Simulation summary

formula	case	functional	remark	result
amorphous indium gallium zinc oxide with an atomic ratio of In:Ga:Zn = 2:1:1	Ga atom (bonded to 4 O; 3.12 Å from the defect) at interstitial H (charge -1; as H on metal; nearest metals In at 1.8 Å, In at 2.1 Å, In at 2.8 Å, Ga at 3.1 Å and In at 3.2 Å)	r2SCAN	such values missed their lab check; a learned potential made the glass; usually not the lowest form at this charge	quadrupole coupling C_Q of ⁷¹Ga 15.8 MHz; field-gradient asymmetry η 0.32
oxygen-vacancy–fluorine complex near the interface of m-HfO2(001) grown on a-SiO2	interface 1, 1.5 Å deep in the monoclinic HfO2	r2SCAN	one site in one model; not checked against measurements	binding energy (positive if bound) relative to a free F atom (charge +1 before and after) 7.53 eV; binding energy (positive if bound) relative to a free F atom (charge 0 before and after) 6.47 eV; binding energy (positive if bound) relative to a free F atom (charge -1 before and after) 7.22 eV; binding energy (positive if bound) relative to a free F atom (Fermi level at the CBM of monoclinic HfO2) 7.19 eV